DFT results

Calculations on Ga₂STe₂ (space group #44) with TASK yield a mean electron mass of 0.34 electron masses.
With WC, we obtain for cubic monocalcium silicate perovskite a mean electron mass of 0.39 electron masses.
With HSE06+D3(BJ), we obtain for C₁₀H₆F₆N₂O₂ (space group #2) (remark: doubtful) a mean electron mass of 3.09 electron masses.
Experiment gives InS (orthorhombic, Pnnm) at ambient pressure an electron mass of 0.4 m_e. Calculations on InS (space group P63/mmc) (at 8 GPa) with TASK (remark: doubtful) yield a mean electron mass of 0.45 electron masses.